* gaseous Rh(NH2)3, name: triamidorhodium: binary-encounter-Bethe (BEB) theory on Hartree-Fock orbitals with an ωB97M-V threshold (remark: not checked against measurements; Hartree-Fock's electronic state may differ from DFT's) total electron impact ionisation cross-section at 8 eV 0.0203 Å², total electron impact ionisation cross-section at 10 eV 0.699 Å², total electron impact ionisation cross-section at 12 eV 1.48 Å², total electron impact ionisation cross-section at 15 eV 3.11 Å², total electron impact ionisation cross-section at 20 eV 5.82 Å², total electron impact ionisation cross-section at 30 eV 9.78 Å²